Computed values

We ran SevenNet-0 (machine-learned potential) on trigonal ReWS3Se [P3m1] (remark: doubtful: it includes the strain energy of another functional's geometry) and found that its W2S3Se–Re2S3Se mixing energy (P3m1 endmembers as reference) is 19.88 meV atom⁻¹.